First-principles data

With DFT-PBEsol, we obtain for polar orthorhombic (Pca21) ZrO2 with Sc on 12.5% of the cation sites and compensating vacancies on 3.12% of the O sites (stress-free, one quasi-random Zr28Sc4O62 cell) (remark: not checked against measurements) a BH of 194 GPa and a GH of 78 GPa.
With DFT-PBEsol, we obtain for wurtzite-type GaN with antimony substituted on 4.17% of the cation sites (stress-free, one quasi-random Ga46Sb2N48 cell, single domain) (remark: the same calculation in r2SCAN+rVV10 missed its lab check) a piezoelectric coefficient d31 of -1.0 pm/V and a piezoelectric coefficient d15 of -2.8 pm/V.
With r2SCAN+rVV10, we obtain for the short-circuited Au/BaTiO3/Au heterostructure (tetragonal P4mm film, all layers (001)-oriented) (16 cation planes thick, ending in TiO2 below and BaO above, fcc Au strained to fit the film, abrupt single-domain model, polarized toward the top interface, planes counted from the interface that the polarization points away from) (remark: not checked against measurements) a layer-resolved out-of-plane cation–anion polar shift (cation layer 7) of 0.15 Å, a layer-resolved out-of-plane cation–anion polar shift (cation layer 8) of 0.13 Å, a layer-resolved out-of-plane cation–anion polar shift (cation layer 9) of 0.15 Å, a layer-resolved out-of-plane cation–anion polar shift (cation layer 10) of 0.13 Å, a layer-resolved out-of-plane cation–anion polar shift (cation layer 11) of 0.15 Å and a layer-resolved out-of-plane cation–anion polar shift (cation layer 12) of 0.13 Å.
With a collision-limit estimate on ωB97M(2)//PBE0-D3(BJ), we obtain for the gas-phase reaction Cu(acac)(OH2) → Cu(acac) + H2O (acac: acetylacetonato) (remark: not checked against measurements) a log10 of an upper bound on the high-pressure rate constant in s⁻¹ at 200 °C of 8.7, a log10 of an upper bound on the high-pressure rate constant in s⁻¹ at 300 °C of 10.0 and a log10 of an upper bound on the high-pressure rate constant in s⁻¹ at 400 °C of 11.0.
Calculations on fluorine substituted for nitrogen in a stack of orthorhombic Hf0.5Zr0.5O2 sandwiched between TiN(111) electrodes with 5.6 extra oxygen atoms per square nanometer (1.0 Å inside the electrode from interface 1, at a site bonded to 6 Ti, 6.3×10¹³ per cm²) with DFT-PBEsol (remark: one site in one model) yield a Bader partial charge of F of -0.88 e.
Calculations on gaseous RuOI2 (name: diiodooxoruthenium) with binary-encounter-Bethe (BEB) theory on Hartree-Fock orbitals with an ωB97M-V threshold (remark: not checked against measurements; Hartree-Fock's electronic state may differ from DFT's; a ground state's spin is unsure) yield a k_ion (Maxwellian electrons, kBT = 2 eV) of 6.5e-16 m³/s, a k_ion (Maxwellian electrons, kBT = 3 eV) of 4.7e-15 m³/s, a k_ion (Maxwellian electrons, kBT = 5 eV) of 2.7e-14 m³/s and a k_ion (Maxwellian electrons, kBT = 10 eV) of 1.2e-13 m³/s.
With HSE06-D3//r2SCAN+rVV10, we obtain for H adatom on clean Cu2O(111) (coverage 0.81 per nm²) (remark: not checked against measurements; distant slab atoms move, so it may depend on the cell's size; the surface is metastable, as it has a lower form) a ΔE_ads (negative means binding) of -2.09 eV and an adsorption energy referenced to half a gas-phase H2 molecule of 0.18 eV.
Calculations on rutile TiO2 codoped with 1 Al_Ti and 1 Cl_O per 16 f.u. (lowest arrangement found, stress-free, space group Cm, the ideal rutile cell's axes a ≤ b) with r2SCAN+rVV10 (remark: not checked against measurements; the rutile cell can't hold a distortion that may lower it; the cell is polar, so this may be a frozen ferroelectric's response; undoped rutile TiO2 comes out much too soft; includes local shifts around the defects) yield an ionic dipole moment per unit volume from formal charges of 2.6 μC cm⁻².
Calculations on gaseous LaCl3(NH3) (name: amminetrichlorolanthanum) with binary-encounter-Bethe (BEB) theory on Hartree-Fock orbitals with an ωB97M-V threshold (remark: not checked against measurements; Hartree-Fock's electronic state may differ from DFT's) yield a k_ion (Maxwellian electrons, kBT = 2 eV) of 4.3e-16 m³/s, a k_ion (Maxwellian electrons, kBT = 3 eV) of 3.9e-15 m³/s, a k_ion (Maxwellian electrons, kBT = 5 eV) of 2.6e-14 m³/s and a k_ion (Maxwellian electrons, kBT = 10 eV) of 1.3e-13 m³/s.
Calculations on the decomposition of adsorbed CH2C to adsorbed CHC and adsorbed H on silicon-terminated TiSi(210) (indexed with b < c < a) with r2SCAN+rVV10//rev-vdW-DF2 (remark: not checked against measurements) yield a reaction energy with each species adsorbed separately of 0.31 eV.
With PW6B95-D3(BJ)//ωB97X-D3(BJ), we obtain for the product complex of the vapor-phase ligand redistribution SiHCl3 + Al(C2H5)3 → SiHCl2CH2CH3 + Al(C2H5)2Cl (singlet) (remark: not checked against measurements) an enthalpy relative to the separated reactants at 298 K of -150.2 kJ mol⁻¹.
Calculations on the reaction MoO2Cl2 → MoO2Cl* + Cl* at a full inhibitor layer of butanethiol (bound by BuSH + OH* → C4H9S* + H2O; 3.3 per nm²) on a-HfO2 with a surface OH coverage of 6.7 per nm² (1.19 nm² cell, gas at 10 Pa) with transition-state theory on optB88-vdW//r2SCAN+rVV10 (remark: not checked against measurements; from a constrained structure, not a true saddle; one patch of a glass that a learned potential made; the product can fall back, so it assumes a further step that takes 1 s; with estimated vibrations) yield a log10 of the net rate per site in s⁻¹ at 250 °C, ignoring competing reactions of -7.7, a log10 of the net rate per site in s⁻¹ at 400 °C, ignoring competing reactions of -9.1 and a log10 of the net rate per site in s⁻¹ at 550 °C, ignoring competing reactions of -9.9.
Calculations on Al interstitial in hydrogenated amorphous silicon nitride (a-SiN:H, 20 at.% H) (charge +1, mean over cells) with DFT (r2SCAN) (remark: not checked against measurements; the glass is a bond-switching model; may be too low, as a lower state was found; a lower path may be missing; the guest binds to a flaw of the glass in some cells) yield a barrier to diffuse 10 Å from its lowest-energy site of 3.79 eV.
Calculations on a surface Co atom (bonded to 9 Co, and to Cl of the adsorbate; level with the adsorbate-free surface's top heavy atom; one of 6 alike) beside reacted MoOCl4 (split into Cl2MoO (on Co) and 2 × Cl (on Co)) on bare Co(0001) (coverage 1.19 per nm²) with PBEsol ΔSCF on r2SCAN+rVV10 geometries (remark: its lab check passed, but had no case like this; its calibration, in a metal, may not carry over; other products may be lower; about the mean of a spin-split line) yield a Co 2p3/2 binding energy (referenced to the Fermi level, calibrated to one measured line) of 778.15 eV.
With rev-vdW-DF2//r2SCAN+rVV10, we obtain for the reaction O-[C3H9Si]* + MoO2Cl2 → O-MoO2Cl* + [C3H9Si]Cl at a full inhibitor layer of (dimethylamino)trimethylsilane (bound by SiMe3(NMe2) + H* → SiC3H9* + C2H7N; 3.4 per nm²) on a-InGaZnO4 with a surface OH coverage of 6.9 per nm² (1.16 nm² cell) (remark: not checked against measurements; one patch of a glass that a learned potential made; the slab has a lower form) a ΔE‡ relative to the separated reactants of 1.85 eV, a ΔE‡ (from the adsorbed state) of 2.12 eV, an E(adsorbed products) − E(separated reactants) of 1.51 eV and an overall reaction energy, separated reactants to separated products of -0.52 eV.
Calculations on RhCl(CO)2 on the mixed aluminum/rhodium-terminated RhAl (110) surface with detailed balance with unit sticking on optB88-vdW//rev-vdW-DF2 (remark: the same calculation in rev-vdW-DF2 missed its lab check on binding energies; some starts fell apart, so it may be short-lived) yield a log10 k_des(200 °C) in s⁻¹ of -16.1, a log10 k_des(300 °C) in s⁻¹ of -10.2 and a log10 k_des(400 °C) in s⁻¹ of -6.0.
With rev-vdW-DF2//r2SCAN+rVV10, we obtain for the reaction AlEt3 → C6H14Al* + H* (by C-H scission; AlEt3 = triethylaluminium) on bare Cu(111) (0.88 nm² cell) (remark: r2SCAN+rVV10 missed its lab check on barriers; crowded by its periodic images) a ΔE‡ (from the adsorbed state) of 0.94 eV and a ΔE‡ relative to the separated reactants of -0.08 eV.
Calculations on dissociative electron ionisation of isolated GaH2(NH3) (products: GaH2, NH3⁺, 2 e⁻) with ωB97M-V//ωB97X-D3(BJ) (remark: not checked against measurements) yield a 0 K thermochemical threshold energy of 10.78 eV.
Calculations on the gas-phase dissociative ionization e⁻ + FeH2(CO) → FeH2 + CO⁺ + 2 e⁻ with PBE0-D3(BJ)//ωB97X-D3(BJ) (remark: not checked against measurements; a ground state's spin is unsure) yield a 0 K thermochemical threshold energy of 14.49 eV.
Calculations on bis(dimethylamino)dimethylsilane adsorbed on TiN(111) ending in a complete oxygen layer at the would-be nitrogen sites, with every third O atom bonded to H (0.93 nm² cell) with rev-vdW-DF2//r2SCAN+rVV10 (remark: not checked against measurements) yield an adsorption energy for molecular (undissociated) adsorption, negative if favourable of -1.08 eV.
With HISS, we obtain for an O vacancy close to the interface of a HfO2/SiO2 gate stack on Si0.75Ge0.25(001) biaxially strained to match Si (2.6 Å into the amorphous SiO2 from interface 1, the upper (001) face of Si0.75Ge0.25 against SiO2, total charge 0, reaction: among the atoms of Si-Si + H2, a step that breaks H-H and forms Hf-O, Si-H and Si-H) (remark: one path at one site in one model; not checked against measurements) an EFS relative to neutral site + H2(g) of -2.38 eV.
With r2SCAN + SOC, we obtain for Lu2Ni2In (space group P4/mbm) (r2SCAN structure) a vF (Fermi-surface average) of 4.56 ×10⁵ m/s.
Calculations on Cl bound to the Si vacancy in RuSi (space group #221) (Cl next to 8 Ru and 6 Si) with DFT (r2SCAN) (remark: rough, from a coarse k-mesh) yield a V_rel of 7.2 Å3.
Calculations on Si-Si oxidation in Si(SiH3)(OH)2-SiH3 (Si cluster model) by aqueous H2O2 + NH3 (3 further explicit waters, etchant at 1 mol/L, its parts already together, multistep oxidation) with PBE0-D3(BJ)/SMD//B3LYP-D4 (remark: this method missed its lab check) yield a Gibbs free energy of the reactant complex relative to the separated reactants at 25 °C of 7.9 kJ mol⁻¹, a Gibbs free energy of the first transition state (Si-O bond formation) relative to the separated reactants at 25 °C of 52.9 kJ mol⁻¹, a Gibbs free energy of the intermediate (adduct) relative to the separated reactants at 25 °C of 27.6 kJ mol⁻¹, a ΔG‡ of TS2 for Si–O formation with Si–Si cleavage, O–O cleavage and H transfer at 25 °C, measured from the separated reactants of 35.8 kJ mol⁻¹ and a G(product complex) − G(separated reactants) at 25 °C of -511.6 kJ mol⁻¹.